r2SCAN meta-GGA run on SmBO3 (C2/c) (remark: 4f moments left out) finished: net magnetic moment μ = 0.00 μB/atom
r2SCAN meta-GGA run on TiFeSn (F-43m) (remark: the magnetic order is undecided) finished: net magnetic moment μ = 0.52 μB/atom
r²SCANh run on Be4B6O13 (I-43m) finished: net magnetic moment μ = 0.00 μB/atom
r2SCAN meta-GGA run on YPd6O8 (Fm-3m) (remark: the magnetic order is undecided) finished: net magnetic moment μ = 0.05 μB/atom
r2SCAN meta-GGA run on KSc8Ta8C12Br8 (P-3m1) finished: net magnetic moment μ = 0.00 μB/atom
r2SCAN meta-GGA run on Sr2Ca3O(O2)4 (C2/m) finished: net magnetic moment μ = 0.00 μB/atom
r²SCAN+rVV10 run on NiGa2S4 (P-3m1) finished: net magnetic moment μ = 0.00 μB/atom
r2SCAN meta-GGA run on Sr2Al(PO4)(OH)4 (I-4) finished: net magnetic moment μ = 0.00 μB/atom